DFT results

## C0.931Si0.069 (Fd-3m), random alloy
r²SCAN results
mixing energy: 242.2 meV/atom
solid-solution interaction parameter W: 3.758 eV per shared site
density: 3.47 g/cm3
unit-cell volume increase over the Vegard value: -0.1 %

## Sc0.125Y0.875AlO3 (Pnma), random alloy
r²SCAN results
mixing energy: 7.9 meV/atom
solid-solution interaction parameter W: 0.359 eV per shared site
density: 5.22 g/cm3
unit-cell volume increase over the Vegard value: 0.2 %

## GdTi0.25Cr0.75O3 (Pnma), random alloy
r2SCAN+U results
mixing energy: 4.7 meV/atom
solid-solution interaction parameter W: 0.125 eV per shared site
net spin magnetic moment per atom: 0.00 Bohr magnetons per atom
density: 7.49 g/cm3
unit-cell volume increase over the Vegard value: 0.1 %

## Ga0.75Mo0.25P (F-43m), random alloy
r²SCAN results
mixing energy: 76.1 meV/atom
solid-solution interaction parameter W: 0.811 eV per shared site
density: 4.41 g/cm3
unit-cell volume increase over the Vegard value: -0.2 %